Simulation summary

thermal ALD of Rh on Rh(111) from Rh(MeCp)(chd), then HI, then H2, doses: 10 Pa for 2 s then 100 Pa for 10 s then 100 Pa for 10 s, with 5 s purges, chd: 1,3-cyclohexadiene | a mean-field microkinetic model on RPBE//rev-vdW-DF2 (worse than guessing on published processes) (remark: this model missed its lab check; the model has no sink for the precursor's carbon, so any that stays limits growth; no growth of Rh; that may be false, as this functional puts deposition too far uphill) | net growth per cycle (GPC) of Rh at 100 °C: 0.00 atoms/nm² | net growth per cycle (GPC) of Rh at 200 °C: 0.00 atoms/nm² | net growth per cycle (GPC) of Rh at 300 °C: 0.00 atoms/nm² | net growth per cycle (GPC) of Rh at 400 °C: 0.00 atoms/nm²